the reaction CHCCHCHCHCHO* → CHCCHCCHCHO* + H* on Ru(0001) | r2SCAN+rVV10//rev-vdW-DF2 (remark: the same calculation in rev-vdW-DF2 missed its lab check) | energy barrier for the surface reaction from the adsorbed initial state 0.37 eV
elementary step Al(CH$_3$)I* + * → AlI* + CH$_3$* on Mo(111) | RPBE//rev-vdW-DF2 | energy barrier for the surface reaction from the adsorbed initial state 0.31 eV